DFT results

According to ωB97M-V//ωB97X-D3(BJ), the pre-reaction complex of the gas-phase protolysis ZrF4 + HCOOH → Zr(HCOO)F3 + HF (singlet) (remark: not checked against measurements) has an enthalpy relative to the separated reactants at 298 K of -91.2 kJ/mol.
At the optB88-vdW//rev-vdW-DF2 level, decomposition of adsorbed Rh(CO)2 to adsorbed Rh(CO) and adsorbed CO on the Rh(211) surface (remark: this method puts whole depositions too far uphill) shows a ΔEr (each adsorbed species calculated separately) of -0.12 eV.